At the rVV10 level, AlPGeS (space group P3m1) (on the lattice of AlPSiS) (remark: without LO-TO splitting) shows an ω_max(Γ) of 440 cm^-1.